Within r²SCAN, Sc2Cu3 (space group Cmce) is found to have a width of the hyperbolic frequency range of 0.00 eV and a mean imaginary dielectric constant ε₂ due to interband transitions at wavelengths of 800 to 2500 nm of 49.
C12H15NO8S (space group P21) was studied in r²SCAN+rVV10, where its hole effective mass along a direction 14° from [10−1] equals 12 mₑ and its hole effective mass along the b axis equals 37 mₑ.
Within r²SCAN, Nb4InSiC2 (space group P-6m2) is found to have a Nb-4d N(EF) per eV per Nb atom of 0.62, an In-5s N(EF) per eV per In atom of 0.002, an In-5p N(EF) per eV per In atom of 0.11, a Si-3p N(EF) per eV per Si atom of 0.31 and a C-2p N(EF) per eV per C atom of 0.066.
SrCaAu2Al2 (space group P-3m1) was studied in r²SCAN, where its L* value equals 85, its color coordinate a* equals 1, its CIE b* equals 5 and its C* value in CIELAB color space equals 5.
AgGaOS (space group P2_1/c) was studied in r²SCAN, where its per-atom electron population of the occupied O(2p) states equals 4.9, its band center ε_2p − E_VBM of occupied O states equals -4.36 eV, its per-atom electron population of the occupied S(3p) states equals 4.8 and its band center ε_3p − E_VBM of occupied S states equals -2.54 eV.
MgNiRhZn (space group F-43m) was studied in r²SCAN, where its optical reflectivity R at 450 nm equals 55 %, its optical reflectivity R at 550 nm equals 59 %, its optical reflectivity R at 633 nm equals 60 % and its optical reflectivity R at 650 nm equals 60 %.
Within r²SCAN, Nb2CoB2 (space group P4/mbm) is found to have a L* value of 77, a color coordinate a* of 0.00, a CIE b* of 0.00 and a C* value in CIELAB color space of 0.00.
Y3RhPt2In2Ge (space group Amm2) was studied in r²SCAN, where its principal EFG component Vzz at the Ge site equals -4.15 ×10²¹ V/m², its Ge quadrupolar asymmetry parameter ηQ equals 0.50, its unsigned quadrupole coupling constant (QCC) of Ge equals 19.7 MHz and its highest pure quadrupole resonance frequency of germanium equals 3.21 MHz.
YFeCoP2 (space group I-4m2) was studied in r²SCAN, where its unsigned quadrupole coupling constant (QCC) of Co equals 15.7 MHz, its highest pure quadrupole resonance frequency of cobalt equals 3.36 MHz, its principal EFG component Vzz at the P site equals 5.75 ×10²¹ V/m² and its P quadrupolar asymmetry parameter ηQ equals 0.05.
PdBr3 (space group C2/c) was studied in HSE06, where its computed minimum direct band gap equals 1.18 eV and its computed band gap with SOC equals 1.02 eV.
Within r²SCAN, Co6Zn5Ge (space group P2/m) is found to have a formation energy of 0.02 eV per atom.
Within r²SCAN+U, Na3Y2MoO6 (space group C2/m) is found to have a VB1–VB2 splitting in the spin channel of the VBM of 0.00 eV.
CuPdSe3 (space group P2_1/m) was studied in r²SCAN, where its width of the hyperbolic frequency range equals 0.00 eV and its mean imaginary dielectric constant ε₂ due to interband transitions at wavelengths of 800 to 2500 nm equals 41.
Within r²SCAN, Zr6PtGa (space group Pm-3) is found to have an optical reflectivity R at 450 nm of 56 %, an optical reflectivity R at 550 nm of 70 %, an optical reflectivity R at 633 nm of 73 % and an optical reflectivity R at 650 nm of 72 %.
Ba3Sr2Si2N6 (space group C2/c) was studied in r²SCAN, where its shear modulus equals 34.4 GPa, its elastic modulus equals 90.4 GPa, its Poisson's ratio σ equals 0.31, its ρ_calc equals 5.11 g/cm^3, its hydrostatic bulk modulus equals 79.7 GPa and its AU equals 0.64.
Within r²SCAN, BaBiO2I (space group Cmcm) is found to have an average Bader volume per Ba atom of 25.9 Å3, an average Bader volume per Bi atom of 23.1 Å3, an average Bader volume per O atom of 15.5 Å3 and an average Bader volume per I atom of 47.8 Å3.
Within r²SCAN, La5InAl2 (space group I4/mcm) is found to have a formation energy of -0.40 eV per atom.
K2Sr2NpO6 (space group C2/m) was studied in r²SCAN+U, where its average Bader volume per K atom equals 21.1 Å3, its average Bader volume per Sr atom equals 17.6 Å3, its average Bader volume per Np atom equals 14.3 Å3 and its average Bader volume per O atom equals 17.9 Å3.
Within r²SCAN + spin-orbit coupling, beta-tridymite silicon dioxide is found to have a hole-band spin splitting of 0.00 meV, a valence-band spin-splitting constant of 0.00 eV Å, a conduction-electron spin splitting of 0.00 meV and a linear spin-splitting coefficient of the conduction band of 0.00 eV Å.
Within r²SCAN, Ca2MgAu4Al3 (space group P-4m2) is found to have a width of the hyperbolic frequency range of 0.00 eV and a mean imaginary dielectric constant ε₂ due to interband transitions at wavelengths of 800 to 2500 nm of 45.
Within r²SCAN + spin-orbit coupling, SrGa2Si2O8 (space group P2_1/c) is found to have a hole-band spin splitting of 0.00 meV, a valence-band spin-splitting constant of 0.00 eV Å, a conduction-electron spin splitting of 0.00 meV and a linear spin-splitting coefficient of the conduction band of 0.00 eV Å.
Within r²SCAN + spin-orbit coupling, lanthanum diselenide (space group P2_1/c) is found to have a hole-band spin splitting of 0.00 meV, a valence-band spin-splitting constant of 0.00 eV Å, a conduction-electron spin splitting of 0.00 meV and a linear spin-splitting coefficient of the conduction band of 0.00 eV Å.
Within r²SCAN+rVV10, CaRh4Bi12 (space group Im-3) is found to have a bulk modulus B0 of 81 GPa.
Within r²SCAN, Hf3TiZn4 (space group P4/mmm) is found to have a formation energy of -0.23 eV per atom.
La2Pd3ZnGe4 (space group P-4m2) was studied in r²SCAN, where its unsigned quadrupole coupling constant (QCC) of Zn equals 6.29 MHz and its highest pure quadrupole resonance frequency of zinc equals 1.89 MHz.
Within r²SCAN, Cu11P3 (space group Amm2) is found to have a Cu-3d N(EF) per eV per Cu atom of 0.059 and a P-3p N(EF) per eV per P atom of 0.23.
Within r²SCAN, Sc4Rh2PdGa (space group R-3m) is found to have an optical reflectivity R at 450 nm of 31 %, an optical reflectivity R at 550 nm of 33 %, an optical reflectivity R at 633 nm of 44 % and an optical reflectivity R at 650 nm of 48 %.
CoNiIr2 (space group I-4m2) was studied in r²SCAN, where its average Bader volume per Co atom equals 9.5 Å3, its average Bader volume per Ni atom equals 9.8 Å3 and its average Bader volume per Ir atom equals 15.4 Å3.
Within r²SCAN+rVV10, Cs6PbBr8 (space group R-3) is found to have a band center ε_4p − E_VBM of occupied Br states of -0.92 eV.
Hf5Sb9 (space group P4/n) was studied in r²SCAN, where its formation energy equals -0.50 eV per atom.
Sn2GeSi (space group I-42d) was studied in r²SCAN shifted to the HSE06 gap, where its n(E ⊥ c) at 589 nm equals 4.81 and its refractive index along the c axis at 589 nm equals 4.65.
Within r²SCAN, Mg6ZnIn5 (space group P2/m) is found to have a bulk modulus B0 of 49 GPa.